Computed values

## the reaction chd* → cyclo[CH2CHCHCHCHCH]* + H* on Ru(0001) precovered with 2.0 CH2CHCHCH2 per nm², 1.02 nm² cell, chd: 1,3-cyclohexadiene
RPBE//rev-vdW-DF2 results
remark: the barrier may be too high, as the path starts above the reactants' lowest state; any barrier to entering the layer is left out
energy of the activated complex relative to the reactant in the gas phase: 0.38 eV

## amorphous GaZnO_x (Ga/Zn = 5/1), O atom (bonded to 3 Ga; 3.90 Å from the defect) at an O vacancy holding two H (charge +2; as one H on metal and a hydroxyl; the missing O was bonded to 2 Ga and 1 Zn; nearest metals Ga at 1.8 Å, Ga at 2.1 Å, Zn at 2.5 Å, Ga at 2.9 Å and Ga at 3.1 Å)
LAK on r²SCAN geometries results
remark: such values missed their lab check; a learned potential made the glass
¹⁷O QCC (C_Q): 5.44 MHz

## (V_O + S) near the interface of amorphous SiO2 with overlying orthorhombic Hf0.5Zr0.5O2(100), orthorhombic Hf0.5Zr0.5O2 side, distance to interface 1 = 0.3 Å
HSE06 results
remark: one site in one model; a metastable level; includes a wider rearrangement of the stack; this method missed its lab check
trap level E_t(+3/+2) referenced to E_V of orthorhombic Hf0.5Zr0.5O2: 1.38 eV

## cubic ordered In0.25Al0.75P [P-43m], interstitial nitrogen, alloy with an ordered atomic arrangement
HSE06 results
shortest N–P bond length, q = +1: 1.75 Å
shortest N–P bond length, q = 0: 1.66 Å
shortest N–P bond length, q = -1: 1.72 Å

## rhombohedral GaInO4Zn [R3m], arsenic substituting for oxygen, ordered model, neutral defect with 1 unpaired electron, O site with 1 Ga and 3 Zn nearest neighbors, defect density 1e20 cm⁻³
HSE06 (partly with r²SCAN force constants) + T-matrix and Boltzmann transport results
remark: the same calculation in r2SCAN missed its lab check; leaves out scattering by the defect's spin or reorientation; the real, disordered material conducts heat much less well
mean phonon-defect scattering rate at 0.5 THz (force-constant perturbation only): 0.20 ns⁻¹
mean phonon-defect scattering rate at 1 THz (force-constant perturbation only): 4.9 ns⁻¹
mean phonon-defect scattering rate at 1.5 THz (force-constant perturbation only): 71 ns⁻¹
mean phonon-defect scattering rate at 2 THz (force-constant perturbation only): 190 ns⁻¹
mean phonon-defect scattering rate at 3 THz (force-constant perturbation only): 90 ns⁻¹
mean phonon-defect scattering rate at 4 THz (force-constant perturbation only): 82 ns⁻¹

## 2H-phase MoTe2 (P63/mmc) with 6.25% substitution of I for Te (dopant density 1.6×10²¹ cm⁻³), bulk, supercell with neutral dopants, fixed undoped r2SCAN+rVV10 lattice, Wyckoff site symmetry 3m, spin-orbit coupling omitted
r²SCAN on r²SCAN+rVV10 geometries results
remark: not checked against measurements; another form is close in energy, and other methods may prefer it; its carriers are neither clearly free nor bound
E_c(K) − E_CBM in the undoped host: 0.139 eV
depth of the K hole valley below the top of the valence band in the undoped host: 0.071 eV
change on doping in the depth of the valence valley at K below the valence band edge: -0.137 eV

## H at an interstitial site in amorphous In-Ga-Zn oxide (In:Ga:Zn = 2:2:1 at. ratio), structure 6, 168 atoms per cell
DD-PBE0 + transition-state theory with r²SCAN prefactors results
remark: a learned potential made the glass; the activation energy is too high, to judge by measurements; corrected for the glass's own relaxation
log10 of the defect diffusivity in cm²/s, charge +1, 100 °C: -16.6
log10 of the defect diffusivity in cm²/s, charge +1, 200 °C: -13.4
log10 of the defect diffusivity in cm²/s, charge +1, 300 °C: -11.4
log10 of the defect diffusivity in cm²/s, charge +1, 400 °C: -10.0

## perovskite KNbO3, (110) film at -2% biaxial strain, space group Amm2, pseudocubic axes a ≤ b, single domain at 0 K and fixed strain
LDA results
remark: the same calculation in r2SCAN+rVV10 missed its lab check; the cell is polar, so this may be a frozen ferroelectric's response
average total (electronic + ionic) dielectric constant: 62.4
static dielectric constant ε_s normal to the film plane: 38.5
zero-frequency relative permittivity along a: 43.5
ε_b(0): 43.5
static permittivity ε_c: 100

## gaseous In(dmae), name: (2-dimethylaminoethoxo)indium
binary-encounter-Bethe (BEB) theory on G0W0 levels//ωB97X-D3(BJ) results
remark: not checked against measurements
total electron impact ionisation cross-section at 50 eV: 19.2 Å²
total electron impact ionisation cross-section at 70 eV: 20.4 Å²
total electron impact ionisation cross-section at 100 eV: 20.1 Å²
total electron impact ionisation cross-section at 200 eV: 16.3 Å²
total electron impact ionisation cross-section at 500 eV: 9.81 Å²
total electron impact ionisation cross-section at 1000 eV: 6.02 Å²

## HfZrO4 [Pc], Pt on Hf's site, polar orthorhombic phase, Hf and Zr in alternate (001) planes, charge -1, spin 1/2, about C1 symmetry, nucleus: Zr with 7 O at 2.03 to 2.28 Å, 3.22 Å from the atom with the most spin
PBEsol on HSE06 geometries results
Voronoi spin population of the atom: -0.002 electrons

## zinc-blende SZn [F-43m], chromium substituting for zinc, charge-state-specific ground-state geometry
DD-r²SCAN results
remark: not checked against measurements
relaxation volume in charge state -1 with the Fermi level at the valence band maximum: 4.0 Å³
ΔV_rel (q = -1, E_F = E_C): -5.9 Å³
∂E^f/∂ε_biax, (001) plane, tensile ε > 0, q = -1, E_F = VBM: -16 meV/%
dE_f/dε (uniaxial stress ∥ [110], tensile ε > 0, q = -1, E_F = E_VBM): -8 meV/%

## ferroelectric orthorhombic HfO2, indium substituting for hafnium, charge -2, spin 1/2, about C1 symmetry, nucleus: O with 3 Hf at 2.10 to 2.17 Å and 1 In at 2.26 Å, 2.26 Å from the atom with the most spin
HSE06 results
remark: this charge is never the stable one; the electron may be partly the host's own
smallest-magnitude principal value of the ¹⁷O hyperfine tensor: -80.9 MHz
¹⁷O A-tensor eigenvalue of intermediate magnitude: -81.1 MHz
largest-magnitude principal value of the ¹⁷O hyperfine tensor: -97.4 MHz
core-polarization contribution to the ¹⁷O isotropic hyperfine coupling constant: 3.02 MHz

## isolated Co adatom on an unsupported 1T-HfS2 monolayer
r²SCAN+rVV10 results
remark: such values missed their lab check
(+1/+2) double donor level above the valence band: -0.38 eV
(+1/+2) double donor level below the conduction band: 2.00 eV
ε(+2/+1) vs. vacuum: -7.09 eV

## baddeleyite (O2Zr), niobium substituting for zirconium neighboring lanthanum substituting for zirconium, charge -1, spin 1/2, about C1 symmetry, nucleus: Zr with 7 O at 2.06 to 2.27 Å, 3.4 Å from the atom with the most spin
HSE06 results
remark: hardly checked against measurements for such a metal; the isotropic part is numerically unsure by about 3 MHz; the isotropic part lacks core polarization
⁹¹Zr Fermi contact term A_iso: -10.8 MHz

## Sn-substituted Pca2₁ ZrO2, 6.25% of cation sites, epitaxially strained to the (111) plane of the polar phase at +2% biaxial strain, in its own lowest-energy orientation, single Zr30Sn2O64 SQS
r²SCAN+rVV10 results
remark: not checked against measurements
ΔE relative to the polar Pca2_1 film: 0.0 meV per formula unit

## a single Mg adatom on bare wurtzite ZnO(10-10)
transition-state theory on r²SCAN+rVV10 results
remark: this method missed its lab check on barriers; the adatom is metastable, as it's lower once it enters or rearranges the surface
surface-diffusion hop rate per path, second-lowest-barrier direction, 25 °C: 2.6e-10 s⁻¹
surface-diffusion hop rate per path, second-lowest-barrier direction, 100 °C: 1.2e-05 s⁻¹
surface-diffusion hop rate per path, second-lowest-barrier direction, 250 °C: 2.8 s⁻¹
surface-diffusion hop rate per path, second-lowest-barrier direction, 400 °C: 2600 s⁻¹

## bare In0.5Ga0.5As(110), surface As atom (bonded to H, 2 Ga and In; 0.6 Å below the adsorbate-free surface's top heavy atom) beside reacted HCl (split into Cl (on In) and H (on As)), coverage 0.69 per nm²
r²SCAN ΔSCF on r²SCAN+rVV10 geometries results
remark: its lab check passed, but had no case like this; the alloy is an ordered stand-in; other products may be lower
binding energy offset of the arsenic 3d5/2 photoemission peak from the substrate's own peak: 0.75 eV
As 3d5/2 XPS shift due to initial-state effects, measured from the substrate's own peak: 0.42 eV
As 3d5/2 XPS shift due to final-state effects, measured from the substrate's own peak: 0.33 eV

## zinc blende AlN with Dy on 25% of the cation sites, stress-free, one quasi-random Al36Dy12N48 cell
HSE06 on r²SCAN+rVV10 geometries results
remark: not checked against measurements; 4f levels left out
VBO vs. wurtzite phase, anion-site alignment: -0.09 eV
conduction-band offset relative to the wurtzite phase, aligned at the anions: -0.28 eV

## Sn_Si at the CoSi2(111)/β-Si3N4(0001) coincidence interface (Si-terminated CoSi2), 0.49 nm² of interface per solute atom, surface cell ratio 4:1, relative rotation 0°, residual Si3N4 strain -1.2% / -1.2%
RPBE results
remark: not checked against measurements; an idealized interface, with no sites tried inside the Si3N4; depends on the coverage, as the cell is narrow
energy change on moving the solute from a substitutional site in bulk CoSi2 to the most stable segregation site: -0.14 eV

## product complex of the gas-phase ligand exchange Ni(Me-amd)2 + SiH2Cl2 → Ni(Me-amd)Cl + SiH2ClN(C(CH3)(NCH3))(CH3), singlet; Me-amd: N,N'-dimethylacetamidinate
ωB97X-D3(BJ) results
remark: spin-contaminated
d(Ni–N) for the bond broken by the reaction: 1.91 Å
Mayer bond order of the Ni–N bond broken in the reaction: 0.61
d(Si–Cl) for the bond broken by the reaction: 4.70 Å
Mayer bond order of the Si–Cl bond broken in the reaction: 0.00
Ni-Cl bond distance (bond that forms during the reaction): 2.17 Å
Mayer bond order of the Ni–Cl bond formed in the reaction: 0.89

## H-covered InP(001)-2×2, neutral Se atom on P's site, one H on each dimer, 1.39 nm² cell
r²SCAN+rVV10 results
mean Se–host bond distance with Se in the 3rd atomic layer: 2.69 Å
fifth-layer mean Se–host bond length: 2.73 Å
mean length of the Se atom's bonds to the host (in the seventh atomic layer): 2.73 Å
d̄(Se–host), ninth layer: 2.72 Å

## amorphous InGaZnO_x (In/Ga/Zn molar ratio 1/4/1), O atom (bonded to 2 Ga and 1 Zn; 3.33 Å from the defect) at interstitial H (charge -1; as H on metal; nearest metals Zn at 1.8 Å, In at 1.9 Å, Ga at 2.9 Å, Zn at 2.9 Å and In at 3.1 Å)
HSE06 on r²SCAN geometries results
remark: such values missed their lab check; a learned potential made the glass; usually not the lowest form at this charge
¹⁷O QCC (C_Q): 4.98 MHz

## rutile O2Ti, molybdenum substituting for titanium, spin-polarized, total moment 0 μB at charge state +2 and 1 μB at charge state +1
HSE06 results
remark: depends on the cell's size; such energies were too low in their lab check
classical (Franck-Condon) emission energy for radiative electron capture at charge +2: 0.10 eV
vertical excitation energy from the defect level to the CBM, initial charge state +1: 2.27 eV

## the reaction 2 Ni(iPr-amd)2(g) + 1/2 Si2Cl6(g) + 15/2 H2(g) → Ni2Si(s) + 4 CH3CH(CH3)NCHCH3(g) + 4 CH3CHCH2(g) + 3 HCl(g) + 4 NH3(g), iPr-amd: N,N'-diisopropylacetamidinate
ωB97M-V with measured sublimation enthalpies and rev-vdW-DF2's formation energy of the solid results
remark: this method missed its lab check
reaction enthalpy at 298 K: -0.33 eV

## Ta [Im-3m], interstitial P, under 1 bar each of PH3 and H2, if no compound forms
PBEsol on rescaled r²SCAN geometries results
remark: not checked against measurements
log₁₀ c_eq (dissolved P atoms per host atom, T = 100 °C): -4.3
log₁₀ c_eq (dissolved P atoms per host atom, T = 400 °C): -2.0

## SiHCl2_ads → SiHCl_ads + Cl_ads on silicon-terminated tetragonal MoSi2(112)
rev-vdW-DF2 results
remark: this method missed its lab check; no saddle, as the path falls straight to the products
peak energy of the proposed reaction pathway with respect to the adsorbed reactant: 0.21 eV

## the reaction Ti(N(CH3)2)2Cl2* → Ti(N(CH3)2)2Cl* + Cl* on Al-terminated Al3Ti(110) precovered with 2.9 CH3CH(CH2)CH3 per nm², 1.4 nm² cell
rev-vdW-DF2 results
remark: the barrier may be too high, as the path starts above the reactants' lowest state; the layer rearranges into a higher form than its reference, and a lower one may exist; the search may have missed a lower arrangement of the layer
transition-state Ti–Cl bond length for the bond being broken: 3.02 Å
ν‡ (magnitude of the imaginary frequency, fixed slab): 80 cm⁻¹
ΔE_ZPE‡ for the forward reaction: -0.08 eV

## protonolysis reaction ZrCl3F(g) + HF(g) → ZrCl2F2(g) + HCl(g)
PBE0-D3(BJ)//ωB97X-D3(BJ) results
remark: the same calculation in ωB97M-V missed its lab check on transition metals' reaction enthalpies
H(products) − H(reactants) at 298 K: -18.3 kJ/mol

## reactant complex (RC) of the protolysis MoBr4(g) + CH3OH(g) → Mo(CH3O)Br3(g) + HBr(g), triplet spin state
ωB97M-V//ωB97X-D3(BJ) results
remark: not checked against measurements
enthalpy at 298 K with respect to the infinitely separated reactants: -73.2 kJ/mol

## densified glassy SiO2, reaction Si-O + HCl → Si-Cl + H-O of one molecule with one Si-O bond, one typical bond, r = 1.63 Å, θ(Si–O–Si) = 124°, nearest neighbors of attacked Si: 4 O, of leaving O: 2 Si
r²SCAN on r²SCAN+rVV10 geometries results
remark: the same calculation in r2SCAN+rVV10 missed its lab check on reaction energies; the glass is a bond-switching model; the attacked bond doesn't fully break
E(product) − E(empty glass) − E(free molecule): 2.14 eV

## amorphous InGaZnO_x (In/Ga/Zn molar ratio 1/3/2), Zn atom (bonded to 3 O and 1 H; to 4 O without the defect; 1.82 Å from the defect) at an O vacancy with one H 2.2 Å away (charge -1; as H on metal; the missing O was bonded to 3 Ga; the metals nearest to the vacant site are Ga at 1.6 Å, Ga at 1.6 Å, Ga at 2.5 Å, Ga at 3.2 Å and Ga at 3.3 Å)
r²SCAN results
remark: such values missed their lab check; a learned potential made the glass; metals trap two of the electrons, and in HSE06 such forms are almost never as stable as charge +1
⁶⁷Zn C_Q: 28.1 MHz
electric-field-gradient (EFG) asymmetry η: 0.21

## Al(C2H5)(acac) adsorbed on Al/Cu-terminated η2-CuAl(001) (axes b < c < a), acac: acetylacetonate
optB88-vdW//rev-vdW-DF2 results
remark: the same calculation in rev-vdW-DF2 missed its lab check
formation energy (reference phases: Al(s), CH4(g), H2O(g), H2(g)): 2.19 eV